Computed values

formula; symmetry; method; static permittivity; measured
LiSc(SeO4)2; #82; DFT (r2SCAN); 18.2; -
LaAgO2; R-3m; B3LYP; 11.5; -
moganite (SiO2); -; DFT (r2SCAN); 4.4; SiO2 (amorphous, fused quartz): static permittivity = 3.9 (at 1 MHz)
scheelite-type BaMoO4; #88; DFT (r2SCAN); 9.4; static permittivity = 9.3 (ceramic, microwave frequency)
Sr2La2O5; #63; DFT (r2SCAN); 22.4; -
Sc2Ge3O9; P63/mcm; DFT (r2SCAN); 11.1; -
NiGe(BO3)2; #148; r2SCAN+U, with HSE06's ε∞; 8.1; -
Ga4As2O9; #55; DFT (r2SCAN); 11.5; -
calcite-type GaBO3; #167; hybrid DFT (HSE06); 10.0; -
BiGaTeO6; #149; DFT (r2SCAN); 24.3; -
Mg4Te3S; #25; r2SCAN+rVV10; 7.2; -
Ti3SnO8; P2; DFT (r2SCAN); 43.9; -